Calculated properties

ZrTiPdAu (P4mm, no. 99)
functional: r²SCAN
calculated band gap: 0.00 eV

K2LiNbO4 (C2/m, no. 12)
functional: r²SCAN
mean Bader basin volume (K): 20.4 Å³
mean Bader basin volume (Li): 3.1 Å³
mean Bader basin volume (Nb): 12.0 Å³
mean Bader basin volume (O): 19.7 Å³

Nb3W3Mo2 (Immm)
functional: r²SCAN
mean Bader basin volume (Nb): 14.5 Å³
mean Bader basin volume (W): 18.4 Å³
mean Bader basin volume (Mo): 16.5 Å³

TlSrHoCl6 (P-31c, no. 163)
functional: r2SCAN+rVV10
distance to the next valence band: 0.35 eV

Sr3FeTiO7 (I4mm, no. 107)
functional: r2SCAN+U
permittivity at 633 nm (ε1): 5.0
permittivity at 633 nm (ε2): 1.5

NaFe3(PO4)3 (C2/c, no. 15)
functional: r2SCAN+U
mean electron mass: 21.00 electron masses

CrSiO2 (P2/c, no. 13)
functional: r2SCAN+U
mean Bader basin volume (Cr): 7.4 Å³
mean Bader basin volume (Si): 13.6 Å³
mean Bader basin volume (O): 10.8 Å³

LaCo3Cr4O12 (Im-3, no. 204)
functional: r2SCAN+U
volume: 9.9 Å³ per atom

ZrNbO4 (I41md, no. 109)
functional: r²SCAN
mean Bader charge (Zr): 2.67 e
mean Bader charge (Nb): 2.56 e
mean Bader charge (O): -1.31 e

CuSeO4·H2O (P-1)
functional: r2SCAN+U
Curie Weiss temperature: 6.2 K

NOClF4 (I4cm)
functional: r2SCAN+rVV10
bulk over shear modulus: 3.41
longitudinal sound speed: 3.82 km/s
transverse sound speed: 1.76 km/s
mean sound speed: 1.98 km/s
Debye temperature: 246 K
minimum lattice thermal conductivity: 0.71 W/(m K)

CoNiCuAl (F-43m, no. 216)
functional: r²SCAN
mean Bader charge (Co): -0.73 e
mean Bader charge (Ni): -0.96 e
mean Bader charge (Cu): -0.15 e
mean Bader charge (Al): 1.84 e

Y4AsTe3 (Cmmm)
functional: r2SCAN+rVV10
plasma frequency: 3.29 eV
rms Fermi velocity: 5.29 ×10⁵ m/s
resistivity times mean free path: 25.6 ×10⁻¹⁶ Ω m²
lowest plasma frequency: 2.95 eV
highest plasma frequency: 3.48 eV
resistivity times mean free path along best axis: 23.1 ×10⁻¹⁶ Ω m²

TiIr2Zn (Fm-3m)
functional: r²SCAN
states at the Fermi level: 0.076 per eV per atom

La2Pt5Ga3 (Ibam, no. 72)
functional: r²SCAN
electrons per atom (filled shells, La 5d): 2.0
band centre from the Fermi level (filled shells, La 5d): -2.93 eV
electrons per atom (filled shells, La 4f): 0.2
band centre from the Fermi level (filled shells, La 4f): -2.20 eV
electrons per atom (filled shells, Pt 5d): 8.9
band centre from the Fermi level (filled shells, Pt 5d): -3.52 eV

Ni2VO3(PO4) (Cm, no. 8)
functional: r2SCAN+U
distance to the next valence band of its spin: 0.16 eV

Fe2WSi (P4/mmm, no. 123)
functional: r²SCAN
unscreened plasma energy of free electrons: 3.72 eV
least unscreened plasma energy over polarisations: 2.87 eV
lowest plasmon: 22.52 eV
sunlight absorbed by an opaque piece: 43 %
daylight through a 10 nm film: 19 %
width of hyperbolic range: 0.00 eV

Mn5Ga6 (C2/m)
functional: r²SCAN
elastic constant (C46): 12.3 GPa

Fe2Ni9Ga (P4/mmm, no. 123)
functional: r²SCAN
elastic constant (C11): 293 GPa
elastic constant (C12): 166 GPa
elastic constant (C13): 166 GPa
elastic constant (C33): 290 GPa
elastic constant (C44): 143 GPa
elastic constant (C66): 146 GPa

BaTiTeO6 (P-31c, no. 163)
functional: r2SCAN shifted to the HSE06 gap
refractive index at 589 nm (across c): 1.97
refractive index at 589 nm (along c): 1.88

AgGeIO6 (P-31c, no. 163)
functional: r²SCAN
energy of formation: -0.74 eV per atom

L11 PdAg (R-3m)
functional: r²SCAN
states at the Fermi level per eV per atom of its element (Pd 4d): 0.72
states at the Fermi level per eV per atom of its element (Ag 4d): 0.035

Rb3AcU2O9 (P-3m1, no. 164)
functional: r2SCAN shifted to the HSE06 gap
onset of direct absorption at 1 per μm: 4.40 eV
calculated onset above band gap: 0.71 eV
onset of direct absorption at 10 per μm: 4.62 eV
direct absorption at 589 nm: 0.00 per μm
efficiency of an ideal solar cell 0.5 μm thick by direct absorption: 0.0 %

Y2Ni2Si2C (C2/m, no. 12)
functional: r²SCAN
field gradient Vzz (Si): 2.99 ×10²¹ V/m²
field gradient's asymmetry (Si): 0.46
field gradient Vzz (C): 2.25 ×10²¹ V/m²
field gradient's asymmetry (C): 0.25